DFT results

At the BLYP level, a phosphorus-for-silicon substitution (P$_\text{Si}$) (site 1 of 5) in Ti$_3$Si$_5$C$_8$ in P3m1, no. 156 (5% P doping) (remark: doubtful) shows a total magnetic moment per cell of 0.009 Bohr magnetons and a max. atomic spin moment m$_s$ of 0.004 Bohr magnetons.
At the LDA level, a gold-for-ruthenium substitution (Au$_\text{Ru}$) (site 4 of 4) in Ru$_4$Co$_9$Cu in P3m1, no. 156 (25% Au doping) (remark: doubtful) shows an electronic density of states near the Fermi level (within about 0.4 eV) of 1.133 states/eV per atom, a spin polarization around the Fermi energy of -29.61 %, a total magnetic moment per cell of 9.848 Bohr magnetons and a max. atomic spin moment m$_s$ of 1.733 Bohr magnetons.
According to PBEsol, EuMg$_2$SiGe in Cmcm, no. 63 has an electronic density of states near the Fermi level (within about 0.4 eV) of 1.296 states/eV per atom, a spin polarization around the Fermi energy of 71.56 %, a max. atomic spin moment m$_s$ of 6.551 Bohr magnetons and an E$_{mix}$ (ref. EuMg$_2$Ge$_2$ and EuMg$_2$Si$_2$, both I4/mmm) of 2.385 meV per atom.
According to LDA, the (110) surface of CoNi3Cu2 in P4mm (3.5 Å film) has a net spin moment of 0.60 μB/atom.
According to r2SCAN+D3(BJ), Al3PAs2 in P63mc has an electron effective mass m* of 0.35 m_e.
According to LDA, the neutral selenium vacancy (V$_\text{Se}$) (site 4 of 4) in TiSnPt$_2$Se$_8$ in C2/m, no. 12 (24 atoms per supercell) has an electronic density of states near the Fermi level (within about 0.4 eV) of 0.258 states/eV per atom.
According to HSE06, Ti$_5$N in C2/c, no. 15 has an electronic density of states near the Fermi level (within about 0.4 eV) of 0.472 states/eV per atom.
At the r2SCAN level, Ba$_8$CuPt$_{15}$ in R$\bar{3}$m, no. 166 shows a lattice parameter a of 11.32 angstrom and a lattice parameter c of 13.75 angstrom.
According to HSE03, a (11$\bar{2}$0) slab of Al$_5$P$_2$Sb$_3$ in R3m, no. 160 (6.2 Å slab) has a calculated E$_g$^dir of 0.518 eV.
At the HSE06 level, Sc$_2$GaAlN$_4$ in C2/m, no. 12 shows an enthalpy of formation of -1.34 eV/atom.
At the optB88-vdW level, a zirconium-for-hafnium substitution (Zr$_\text{Hf}$) in HfMoFe$_4$ in F$\bar{4}$3m, no. 216 (1 in every 4 substituted) shows an electronic density of states near the Fermi level (within about 0.4 eV) of 1.504 states/eV per atom, a spin polarization around the Fermi energy of 0.55 %, a total magnetic moment per cell of 23.61 Bohr magnetons and a max. atomic spin moment m$_s$ of 1.627 Bohr magnetons.
At the PET-OMAD-S (machine-learned potential) level, the neutral aluminum vacancy (V$_\text{Al}$) in Hf$_6$RuAl$_2$ in P$\bar{6}$2m, no. 189 (27-atom cell, μ$_i$ = μ$_i$(pure element)) shows an E$_{form}$ of 2.78 eV.
According to HSE06, a gold-for-rhodium substitution (Au$_\text{Rh}$) (10-fold site) in YRh$_4$Ga$_6$ in P$\bar{6}$m2, no. 187 (1 in every 12 substituted) has a substitutional energy of 0.86 eV.
According to HSE06, the neutral copper vacancy (V$_\text{Cu}$) (site 2 of 2) in TiCu$_3$S$_4$ in I$\bar{4}$2m, no. 121 (32 atoms per supercell) has an electronic density of states near the Fermi level (within about 0.4 eV) of 0.613 states/eV per atom.
According to r2SCAN, a lead-for-indium substitution (Pb$_\text{In}$) in InO in I4/mmm, no. 139 (10% Pb doping) (remark: doubtful: the moment doesn't fit the electron count, so bands are partly filled on this k-mesh) has a total magnetic moment per cell of 0.704 Bohr magnetons and a max. atomic spin moment m$_s$ of 0.088 Bohr magnetons.
At the r2SCAN level, V substituting for Pd in pyrite-type PdN2 in Pa-3 (1 in 16) (remark: doubtful) shows a lattice volume change on a per-atom basis of -1.776 %.
According to LDA, the (110) surface of Ag2O3 in Fdd2 (8.1 Å film) has a work function Φ of 5.95 eV.
According to PET-MAD-S 1.6 (machine-learned potential), the neutral lead vacancy (V$_\text{Pb}$) (site 1 of 6) in Pb$_8$Se$_3$Te$_5$ in Pmm2, no. 25 (32-atom cell, μ$_i$ = μ$_i$(pure element)) has an E$_{form}$ of 0.95 eV.
At the HSE06 level, a (100) slab of TiNi$_2$Cu in Pmmn, no. 59 (4.2 Å slab) shows a calculated band gap E$_g$ of 0.00 eV.
According to HSE06, the (100) surface of LaZnRhGe2 in I-4m2 (4.2 Å film) has a calculated band gap E$_g$ of 0.00 eV.
According to r2SCAN, Ti substituting for Hf in Hf4ZrN4 in I4/m (1 in 16) has a lattice parameter a of 7.185 angstrom, a lattice parameter c of 4.490 angstrom, an average nearest-neighbor distance at the 5-coordinate dopant site of 2.200 angstrom and a lattice volume change on a per-atom basis of -0.815 %.
At the PBEsol level, Ba$_2$SnTe$_3$ in C2/c, no. 15 shows an enthalpy of formation of -1.24 eV/atom.
According to LDA, a (101) slab of Ta$_4$FeZn in P4/mcc, no. 124 (3.9 Å slab) has an electronic density of states near the Fermi level (within about 0.2 eV) of 1.153 states/eV per atom.
According to PBEsol, neutral antisite selenium on the chromium sublattice (Se$_\text{Cr}$) (site 2 of 2) in Cr$_3$Se$_4$ in P$\bar{1}$, no. 2 (28 atoms per supercell) has an average outward relaxation of the first-neighbor shell around the defect of 0.225 angstrom and a max. displacement of host atoms of 0.564 angstrom.
At the HSE06 level, a scandium-for-germanium substitution (Sc$_\text{Ge}$) in β-Ge$_3$N$_4$ in P6$_3$/m, no. 176 (1 in every 12 substituted) shows a calculated width of the largest electronic gap close to E$_F$ of 2.393 eV, a calculated gap between the highest occupied and lowest unoccupied levels of 0.000 eV, a total magnetic moment per cell of 1 Bohr magnetons and a max. atomic spin moment m$_s$ of 0.275 Bohr magnetons.
At the r2SCAN+D3(BJ) level, a vanadium-for-cadmium substitution in Cd$_2$GeAs$_4$ in Pnma, no. 62 (1 in every 8 substituted) (remark: doubtful: the k-points may have missed a band edge, or a crossing of bands) shows a calculated width of the largest electronic gap close to E$_F$ of 0.528 eV and a calculated gap between the highest occupied and lowest unoccupied levels of 0.528 eV.
According to HSE06, In$_4$Al$_3$P$_4$As$_3$ in P1, no. 1 has a calculated width of the largest electronic gap close to E$_F$ of 1.829 eV and a calculated gap between the highest occupied and lowest unoccupied levels of 1.829 eV.
At the r2SCAN level, a chromium-for-titanium substitution (Cr$_\text{Ti}$) (site 1 of 2) in D024 TiPd$_3$ in P6$_3$/mmc, no. 194 (1 in every 12 substituted) shows a lattice parameter a of 5.510 angstrom, a lattice parameter c of 8.981 angstrom, an average nearest-neighbor distance at the 12-coordinate dopant site of 2.771 angstrom and a lattice volume change on a per-atom basis of 0.045 %.
According to PBEsol, La$_4$H$_3$F$_9$ in Cm, no. 8 has an enthalpy of formation of -3.24 eV/atom.
According to r2SCAN, a (100) slab of γ-SrRh$_2$As$_2$ (8.1 Å slab) has a work function Φ of 3.95 eV.
According to r2SCAN, neutral antisite silicon on the ruthenium sublattice (Si$_\text{Ru}$) (12-fold site) in Zr$_4$Ru$_7$Si$_6$ in Im$\bar{3}$m, no. 229 (34-atom cell, μ$_i$ = μ$_i$(pure element)) has an E$_{form}$ of -0.57 eV.
According to PET-OMat-S (machine-learned potential), the neutral bismuth vacancy (V$_\text{Bi}$) in AgInBi in F$\bar{4}$3m, no. 216 (24-atom cell, μ$_i$ = μ$_i$(pure element)) has an E$_{form}$ of 0.44 eV.